{"formula": "Mg2ZnBN3", "sg": "P63/mmc", "case": "lithium atom occupying a zinc lattice site, 1 in 6", "xc": "r²SCAN+rVV10", "remark": "doubtful", "total spin magnetic moment of the cell [μB]": 0.194, "maximum local spin moment [μB]": 0.048}